orthorhombic SrSbO₂Cl (Cmcm, orthorhombic) was studied in GAM, where its one-third of the trace of the high-frequency dielectric tensor equals 3.766 and its directionally averaged long-wavelength refractive index equals 1.941. Ti2Ta5Nb (I4/mmm) was studied in TM, where its theoretical Eg equals 0.00 eV. tetragonal ordered In₀.₇₅Ga₀.₂₅N (I-42m, tetragonal) was studied in HSE06, where its theoretical lowest direct band-gap energy E_dir equals 0.925 eV. monoclinic ordered Sc₀.₇₅Al₀.₂₅N (C2/m, monoclinic) was studied in r2SCAN (remark: without LO-TO splitting), where its maximum zone-center phonon frequency (no LO-TO splitting) equals 683 cm^-1. Ba4Sn2SeS7 (P1) was studied in HSE06 (remark: doubtful), where its hole conductivity effective mass (directional harmonic mean) equals 0.637 m_e. Within PET-OMAD-S (machine-learned potential), V3Cr2W7 (Immm) (+3.6% biaxial strain in the (100) plane) is found to have a lowest Γ-point phonon frequency excluding acoustic modes (imaginary reported as negative) of 106.8 cm^-1. orthorhombic K₃H₂F (Immm, orthorhombic) (pressure: 4.5 GPa) was studied in SG4, where its V/N equals 17.7 Å^3/atom. monoclinic ordered Mg₀.₆Hg₀.₄Se₀.₆Te₀.₄ (Cm, monoclinic) was studied in r2SCAN (remark: doubtful), where its one-third of the trace of the high-frequency dielectric tensor equals 6.706 and its directionally averaged long-wavelength refractive index equals 2.590. trigonal ScInPbI₆ (P312, trigonal) was studied in PET-OMat-S (machine-learned potential), where its formation energy per atom equals -1.01 eV atom⁻¹. Within r2SCAN+rVV10, 1T-zirconium ditelluride (+4.5% uniaxial strain parallel to [1-100]) is found to have a mean density of states in a window of roughly ±0.2 eV centred on EF of 0.192 states/eV per atom and an average Fermi velocity of 3.543 10⁵ m/s. Au2Al2SeS3 (Cm) was studied in r2SCAN, where its V/N equals 24.1 Å^3/atom. tetragonal Ni₂Cu₂Al (I4/mmm, tetragonal) (-2% biaxial strain parallel to (001)) was studied in LDA, where its mean density of states in a window of roughly ±0.2 eV centred on EF equals 0.408 states/eV per atom. Within SG4, monoclinic Na₂SnCl₅F (Cm, monoclinic) is found to have a one-third of the trace of the high-frequency dielectric tensor of 2.839 and a directionally averaged long-wavelength refractive index of 1.685. orthorhombic InGa₅PSb₅ (Pmm2, orthorhombic) was studied in HSE06, where its average electron effective mass equals 0.04 m_e. orthorhombic AsOF (Pna2₁, orthorhombic) (+3% uniaxial strain parallel to [001]) was studied in r2SCAN+D3(BJ) (remark: without LO-TO splitting), where its maximum zone-center phonon frequency (no LO-TO splitting) equals 808 cm^-1. tetragonal InAl₂N₃ (I-4m2, tetragonal) (+1.5% uniaxial strain parallel to [110]) was studied in PET-MAD-S 1.6 (machine-learned potential), where its lattice thermal conductivity (κxx + κyy + κzz)/3 at 300 K equals 93.30 W m⁻¹ K⁻¹, its κL perpendicular to c at 300 K equals 113.5 W m⁻¹ K⁻¹ and its mean phonon thermal conductivity κph at 300 K, excluding phonon-isotope scattering equals 93.91 W m⁻¹ K⁻¹. orthorhombic perovskite lanthanum gallate ((001) in-plane biaxial strain of +1.5%, no out-of-plane cell relaxation) was studied in HISS, where its theoretical lowest direct band-gap energy E_dir equals 6.219 eV. When unstrained LaGaO3 (orthorhombic perovskite, Pnma) is measured, the band gap is 4.4 eV. Within LDA, TiCrN2 (P4/mmm) is found to have a mean density of states in a window of roughly ±0.4 eV centred on EF of 0.629 states/eV per atom, an electron spin polarization in an energy window around EF of 32.52 %, a highest Γ-point phonon frequency of the simulation cell of 587.4 cm^-1 and a largest single-site spin moment (m_max) of 2.040 μB. Within PET-OMat-S (machine-learned potential), Y2SiSe (P4/mmm) is found to have an elastic stiffness c44 of 31.34 GPa, a Hill-averaged Poisson ratio of 0.268, a longitudinal sound speed in the polycrystalline material of 5.033 km/s, a S-wave velocity of the polycrystalline material of 2.835 km/s and a Debye temperature (elastic) of 323.6 K. tetragonal LaCuAuGe₂ (I-4m2, tetragonal) was studied in r2SCAN+rVV10, where its formation energy per atom equals -0.64 eV atom⁻¹. hexagonal TaRu₂ (P6₃/mmc, hexagonal) was studied in HSE06, where its incompressibility equals 289 GPa. Within r2SCAN, trigonal ordered Cd₀.₇₅Zn₀.₂₅Se₀.₆₂₅Te₀.₃₇₅ (P3m1, trigonal) is found to have a hole conductivity effective mass (directional harmonic mean) of 0.316 m_e. Within PBEsol, MgZn2Te3 (P-3m1) (remark: without LO-TO splitting) is found to have a maximum zone-center phonon frequency (no LO-TO splitting) of 214 cm^-1. Within r2SCAN, monoclinic Mg₂PbSeS₂ (C2/m, monoclinic) is found to have a formation energy per atom of -1.25 eV atom⁻¹. trigonal InAl₅AsSb₅ (P3m1, trigonal) (+3% biaxial strain parallel to (11-20)) was studied in r2SCAN, where its V/N equals 30.6 Å^3/atom. Within HSE06, hexagonal titanium arsenide (P6₃/mmc, hexagonal) (pressure: 5 GPa) is found to have a V/N of 16.3 Å^3/atom. tetragonal ferric arsenate (I4₁md, tetragonal) was studied in PET-OMat-S (machine-learned potential) (remark: without LO-TO splitting), where its maximum zone-center phonon frequency (no LO-TO splitting) equals 761 cm^-1. Within HISS+SOC, SrRu2GeP (I4mm) is found to have a mean density of states in a window of roughly ±0.2 eV centred on EF of 0.317 states/eV per atom. orthorhombic CoCuAl₂ (Cmme, orthorhombic) was studied in LDA, where its V/N equals 11.7 Å^3/atom. monoclinic NiCu₅ (C2/m, monoclinic) was studied in PBEsol+DMFT, where its highest long-lived on-site d-electron moment in the paramagnetic (PM) phase equals 0.120 μB, its largest instantaneous d-electron local moment equals 0.959 μB and its mass enhancement m*/m equals 1.287. orthorhombic YSc₂InN₄ (Pmmm, orthorhombic) was studied in PBEsol, where its incompressibility equals 191 GPa. Be2CdSe2Te (Cmc21) was studied in r2SCAN-L, where its formation energy per atom equals -0.68 eV atom⁻¹.